Calculated properties

Within MACE-MPA-0 (machine-learned potential), KLaRu2O6 [Amm2] (+2.4% biaxial strain in the (001) plane) is found to have a volume per atom of 13 A^3/atom.